First-principles data

[HSE06] Ag3SbS4 (space group No. 31): calculated band gap = 1.33 eV
[r2SCAN] BaSc2O4 (space group No. 15): magnetic moment = 0.00 μB/atom